First-principles data

DFT-r2SCAN run on tetragonal Ba3Cu2O6 [I4/mmm] finished: maximum magnetic moment on an individual atom = 0.67 μ_B, magnetic polarization J = 0.00 T, absolute DOS spin polarization at E_F = 0.00 %, FM stabilisation energy against the most favourable competing order = -30 meV per magnetic atom
r²SCAN+rVV10 run on tetragonal ZnSnAs2 [P-4m2] finished: bulk modulus = 66 GPa